LaNi$_{2}$B$_{2}$ [C2/c] / DFT-r2SCAN / V$_{zz}$(La): 13.6 ×10²¹ V/m² / La quadrupolar asymmetry parameter η$_{Q}$: 0.14 / magnitude of C$_{Q}$(La): 67.5 MHz / highest NQR transition frequency for La: 14.4 MHz / V$_{zz}$(Ni): -3.31 ×10²¹ V/m² / Ni quadrupolar asymmetry parameter η$_{Q}$: 0.86
Rb$_{3}$Na$_{2}$IrO$_{6}$ [C2/m] / DFT-r2SCAN / V$_{zz}$(Na): 1.24 ×10²¹ V/m² / Na quadrupolar asymmetry parameter η$_{Q}$: 0.39 / magnitude of C$_{Q}$(Na): 3.12 MHz / highest NQR transition frequency for Na: 1.60 MHz
MnN [P6$_{3}$/mmc] / DFT-r2SCAN / V$_{zz}$(Mn): -2.31 ×10²¹ V/m² / Mn quadrupolar asymmetry parameter η$_{Q}$: 0.02 / magnitude of C$_{Q}$(Mn): 18.4 MHz / highest NQR transition frequency for Mn: 5.52 MHz / V$_{zz}$(N): -1.41 ×10²¹ V/m² / N quadrupolar asymmetry parameter η$_{Q}$: 0.97
K$_{2}$CaZr(C$_{2}$O$_{4}$)$_{4}$·8H$_{2}$O [I-4] / r²SCAN+rVV10 / V$_{zz}$(Ca): 0.74 ×10²¹ V/m² / Ca quadrupolar asymmetry parameter η$_{Q}$: 0.00 / magnitude of C$_{Q}$(Ca): 0.729 MHz / highest NQR transition frequency for Ca: 0.156 MHz / V$_{zz}$(Zr): -1.31 ×10²¹ V/m² / Zr quadrupolar asymmetry parameter η$_{Q}$: 0.00
MoHC$_{2}$O$_{3}$Cl$_{6}$ [P-1] / r²SCAN+U+rVV10 / V$_{zz}$(Mo): 3.65 ×10²¹ V/m² / Mo quadrupolar asymmetry parameter η$_{Q}$: 0.63 / magnitude of C$_{Q}$(Mo): 1.94 MHz / highest NQR transition frequency for Mo: 0.546 MHz / V$_{zz}$(H): 3.22 ×10²¹ V/m² / H quadrupolar asymmetry parameter η$_{Q}$: 0.12
La$_{3}$FeAg [C2/m] / DFT-r2SCAN / V$_{zz}$(Fe): 6.18 ×10²¹ V/m² / Fe quadrupolar asymmetry parameter η$_{Q}$: 0.35 / V$_{zz}$(Ag): -9.22 ×10²¹ V/m² / Ag quadrupolar asymmetry parameter η$_{Q}$: 0.01
NaReO$_{2}$F$_{4}$ [P-42$_{1}$m] / r²SCAN+rVV10 / V$_{zz}$(Na): 0.48 ×10²¹ V/m² / Na quadrupolar asymmetry parameter η$_{Q}$: 0.11 / magnitude of C$_{Q}$(Na): 1.22 MHz / highest NQR transition frequency for Na: 0.609 MHz / V$_{zz}$(Re): 22.9 ×10²¹ V/m² / Re quadrupolar asymmetry parameter η$_{Q}$: 0.89
BaCuZn [C2/m] / DFT-r2SCAN / V$_{zz}$(Ba): 6.41 ×10²¹ V/m² / Ba quadrupolar asymmetry parameter η$_{Q}$: 0.92 / magnitude of C$_{Q}$(Ba): 36.6 MHz / highest NQR transition frequency for Ba: 20.7 MHz / V$_{zz}$(Cu): 4.25 ×10²¹ V/m² / Cu quadrupolar asymmetry parameter η$_{Q}$: 0.82
Rb$_{2}$Np$_{2}$S$_{5}$ [Cmce] / r²SCAN+rVV10 / V$_{zz}$(Rb): -5.42 ×10²¹ V/m² / Rb quadrupolar asymmetry parameter η$_{Q}$: 0.56 / magnitude of C$_{Q}$(Rb): 17.5 MHz / highest NQR transition frequency for Rb: 9.20 MHz
CsCuCoBr$_{5}$ [P-1] / r²SCAN+U+rVV10 / V$_{zz}$(Cs): 3.62 ×10²¹ V/m² / Cs quadrupolar asymmetry parameter η$_{Q}$: 0.77 / magnitude of C$_{Q}$(Cs): 0.300 MHz / highest NQR transition frequency for Cs: 0.060 MHz / V$_{zz}$(Co): 1.20 ×10²¹ V/m² / Co quadrupolar asymmetry parameter η$_{Q}$: 0.37
La$_{2}$AgCuO$_{2}$Te$_{2}$ [P-4m2] / DFT-r2SCAN / V$_{zz}$(Ag): -1.44 ×10²¹ V/m² / Ag quadrupolar asymmetry parameter η$_{Q}$: 0.00 / V$_{zz}$(La): 11.6 ×10²¹ V/m² / La quadrupolar asymmetry parameter η$_{Q}$: 0.00 / magnitude of C$_{Q}$(La): 57.8 MHz / highest NQR transition frequency for La: 12.4 MHz
Nb2Mn4Zn3C3 [C2/c] / DFT-r2SCAN / V$_{zz}$(Nb): 1.52 ×10²¹ V/m² / Nb quadrupolar asymmetry parameter η$_{Q}$: 0.45 / magnitude of C$_{Q}$(Nb): 11.8 MHz / highest NQR transition frequency for Nb: 1.93 MHz
RuRh$_{3}$ [Pm-3m] / DFT-r2SCAN / V$_{zz}$(Ru): 0.00 ×10²¹ V/m² / V$_{zz}$(Rh): -0.25 ×10²¹ V/m² / Rh quadrupolar asymmetry parameter η$_{Q}$: 0.00
Zr3NbAl2C2 [P3m1] / DFT-r2SCAN / V$_{zz}$(Nb): -0.55 ×10²¹ V/m² / Nb quadrupolar asymmetry parameter η$_{Q}$: 0.00 / magnitude of C$_{Q}$(Nb): 4.24 MHz / highest NQR transition frequency for Nb: 0.706 MHz
CaSc2Te4 [Imma] / r²SCAN+rVV10 / V$_{zz}$(Ca): -0.97 ×10²¹ V/m² / Ca quadrupolar asymmetry parameter η$_{Q}$: 0.07 / magnitude of C$_{Q}$(Ca): 0.952 MHz / highest NQR transition frequency for Ca: 0.204 MHz
Sc$_{6}$Ag$_{5}$Ga [Cmmm] / DFT-r2SCAN / V$_{zz}$(Ga): -0.57 ×10²¹ V/m² / Ga quadrupolar asymmetry parameter η$_{Q}$: 0.61 / magnitude of C$_{Q}$(Ga): 2.34 MHz / highest NQR transition frequency for Ga: 1.24 MHz